formula & system & theory & result \\
\hline
antipolar orthorhombic (Pbca) HfO2 with Sc on 12.5% of the cation sites and compensating vacancies on 3.12% of the O sites & clamped to the polar phase's (001) plane at -2% biaxial strain, in its own lowest orientation, one quasi-random Hf28Sc4O62 cell & r²SCAN+rVV10 & effective CN of Sc 6.3; mean bond length at Sc sites 2.137 angstrom; effective CN of Hf 6.6; mean bond length at Hf sites 2.119 angstrom; effective CN of O 3.4; mean bond length at O sites 2.121 angstrom \\
scandium-doped ZrO2 in the polar Pca2_1 phase, Sc on 12.5% of cation sites with compensating V_O on 3.12% of O sites & epitaxially strained to the (001) plane of the polar phase at 0% biaxial strain, in its own lowest-energy orientation, single Zr28Sc4O62 SQS & r²SCAN+rVV10 & effective CN of Sc 6.2; mean bond length at Sc sites 2.136 angstrom; effective CN of Zr 6.6; mean bond length at Zr sites 2.139 angstrom; effective CN of O 3.4; mean bond length at O sites 2.140 angstrom \\
polar orthorhombic (Pca21) ZrO2 with Sc on 6.25% of the cation sites and H on 3.12% of the anion sites & stress-free, one quasi-random Zr30Sc2O62H2 cell & r²SCAN+rVV10 & effective CN of Sc 6.9; mean bond length at Sc sites 2.154 angstrom; effective CN of Zr 6.8; mean bond length at Zr sites 2.144 angstrom; effective CN of O 3.4; mean bond length at O sites 2.142 angstrom \\
Sc-W co-doped Pbcn Hf0.5Zr0.5O2 (12.5 cat.% Sc, 6.25 cat.% W) & σ = 0, single SQS configuration, Hf13Zr13Sc4W2O64 & r²SCAN+rVV10 & effective CN of Sc 5.7; mean bond length at Sc sites 2.102 angstrom; effective CN of Hf 5.7; mean bond length at Hf sites 2.075 angstrom; effective CN of Zr 5.7; mean bond length at Zr sites 2.091 angstrom \\
P42/nmc tetragonal ZrO2:(Sc,H), Sc on 3.12% of cation sites, H on 1.56% of anion sites & σ = 0, single SQS configuration, Zr31ScO63H & r²SCAN+rVV10 & effective CN of Sc 6.7; mean bond length at Sc sites 2.155 angstrom; effective CN of Zr 6.7; mean bond length at Zr sites 2.155 angstrom; effective CN of O 3.4; mean bond length at O sites 2.155 angstrom \\